First-principles data

NaCl-type GaN with Y substituting 50% of the cations, unstressed, disorder represented by a single Ga24Y24N48 quasirandom cell; HSE06 on r²SCAN+rVV10 geometries (remark: the same calculation in r2SCAN+rVV10 missed its lab check); energy relative to the wurtzite phase: 279.4 meV per formula unit
glassy Ga2O3, O atom (bonded to 3 Ga at 1.88 to 1.91 Å), melt-quench model no. 2, without defects; LAK on r²SCAN geometries (remark: such values missed their lab check; a learned potential made the glass); C_Q(¹⁷O): 4.62 MHz
amorphous InGaZnO4, O atom (bonded to 2 In and 2 Ga; to 2 In and 1 Ga without the defect; 2.93 Å from the defect) at an O vacancy holding one H (charge -1; as H on metal; the missing O was bonded to 1 In, 1 Ga and 1 Zn; nearest metals In at 1.5 Å, Ga at 1.6 Å, Ga at 2.6 Å, Ga at 3.5 Å and Ga at 3.6 Å); LAK on r²SCAN geometries (remark: such values missed their lab check; a learned potential made the glass; the structure isn't a minimum in HSE06; metals trap two of the electrons, and in HSE06 such forms are almost never as stable as charge +1); C_Q(¹⁷O): 3.00 MHz
In4AsP3 (No. 215), point defect B_i, ordered alloy; HSE (remark: a charge may not be stable; a lower state may be missing; this method missed its lab check); (+/3+) transition level above the valence band: 0.26 eV; (+/3+) transition level below the conduction band: 0.89 eV
bare Mo(110), trimethylgallium adsorbed on a full inhibitor layer of butanethiol (bound by BuSH → C4H9S* + ½ H2; 5.9 per nm²), 1.54 nm² cell; r²SCAN+rVV10; closest approach of the molecule's Ga to any inhibitor H atom: 2.56 Å; z(Ga, precursor) − z(top heavy atom, undisturbed layer): 2.7 Å; net charge of the adsorbed molecule by Bader charge analysis: 0.00 e
gas-phase dissociation Ga(vinyl)3 → Ga(vinyl)2 + C2H3; PBE0-D3(BJ)//ωB97X-D3(BJ) (remark: not checked against measurements); BDE at 0 K: 3.52 eV
the reaction TiBr4(g) + 3/2 Si2H6(g) → TiSi(s) + 2 SiBr2(g) + 9/2 H2(g); rev-vdW-DF2 (remark: this method missed its lab check, putting depositions too far uphill); reaction energy without zero-point or thermal corrections: 2.52 eV; reaction Gibbs energy at 200 °C with all gaseous species at partial pressures of 1 bar: 0.04 eV; reaction Gibbs energy at 300 °C with all gaseous species at partial pressures of 1 bar: -0.42 eV; reaction Gibbs energy at 400 °C with all gaseous species at partial pressures of 1 bar: -0.89 eV
Ta(NH3)Cp(CO) adsorbed on N-terminated ε-TaN(10-11); optB88-vdW//rev-vdW-DF2 (remark: the same calculation in rev-vdW-DF2 missed its lab check); reaction energy of formation from solid tantalum and the gases CH4, H2O, NH3 and H2: 2.86 eV
homogeneous gas-phase silylation step SiH(CH3)3 + Si2H6 → CH3SiH(CH3)SiH3 + SiH3CH3; ωB97X-D3(BJ); Si–C bond distance (reacting bond, first reactant): 1.87 Å; Si-C Mayer BO (reacting bond, reactant 1): 1.11; Si Hirshfeld charge (first reactant): 0.36 e; length of the Si-Si bond of the second reactant that undergoes reaction: 2.33 Å; Mayer bond order (MBO) of the second reactant's reacting Si–Si bond: 0.95; Hirshfeld charge q(Si) at the reaction centre of the second reactant: 0.2 e
OH-terminated amorphous SiO2 (4.1 OH nm⁻²), band of the antisymmetric Si-O stretch of O bonded to two Si (one mode per cell) at the reacting site after the step O-H* + SiH2I2 → O-SiH2I* + HI, lateral cell size 1.5 nm²; GGA-PBEsol (remark: one small patch, and a learned potential made the glass; the product may have lower forms); average length of the stretching bonds: 1.624 Å
AlH(acetylacetonato) adsorbate on Al/Ir-terminated IrAl(110), acac: acetylacetonate; rev-vdW-DF2 (remark: this method missed its lab check; a bond is so stretched that an adsorbate may be little more than its pieces); formation energy relative to Al(s), CH4(g), H2O(g) and H2(g): 1.00 eV
NiCp2 adsorbed on hydroxylated anatase TiO2(001), with 4.7 terminal OH per nm², coverage 0.78 per nm², intact; rev-vdW-DF2//r²SCAN+rVV10 (remark: not checked against measurements; the gap nearly closes, so it's sensitive to the cell and method; the real surface's reconstruction is left out); adsorption energy, negative when adsorption is favourable: -0.71 eV